{"formula": "C", "sg": "Fd-3m", "case": "Mg on C's site next to O on C's site, charge 0, spin 1, about Cs symmetry", "xc": "PBEsol on HSE06 geometries", "remark": "such values missed their lab check; the ground state is unsure; not corrected for spin contamination", "spin-spin contribution to the zero-field splitting D [MHz]": -2315, "absolute value of the rhombic ZFS parameter E (spin-spin part) [MHz]": 199}